Computed values

r²SCAN gives an O atom (bonded to 2 In, 1 Ga and 1 Zn; 3.45 Å from the defect) at interstitial H (charge -1; as H on metal; nearest metals Zn at 1.6 Å, Zn at 1.7 Å, Ga at 3.1 Å, In at 3.3 Å and In at 3.3 Å) in amorphous multicomponent oxide with In, Ga and Zn cations in a mole ratio of 3:1:2 (remark: not checked against measurements; a learned potential made the glass; usually not the lowest form at this charge; without the cell's charged background, about 0.2 eV higher per unit of positive charge; with the core hole its sign may differ) an initial-state oxygen 1s core-electron binding energy minus its mean value in the film without defects of 0.17 eV and an initial-state ΔBE(O 1s) vs. the same atom without the defect of -0.01 eV.
r²SCAN gives an O atom (bonded to 3 In; 3.81 Å from the defect) at an O vacancy holding one H (charge +1; as H on metal; the missing O was bonded to 4 In; nearest metals In at 2.0 Å, In at 2.1 Å, In at 2.2 Å, In at 2.8 Å and In at 3.7 Å) in amorphous In-Ga-Zn oxide (In:Ga:Zn = 4:1:1) (remark: not checked against measurements; a learned potential made the glass; without the cell's charged background, about 0.2 eV higher per unit of positive charge; with the core hole its sign may differ) an initial-state oxygen 1s core-electron binding energy minus its mean value in the film without defects of -0.09 eV and an initial-state ΔBE(O 1s) vs. the same atom without the defect of 0.27 eV.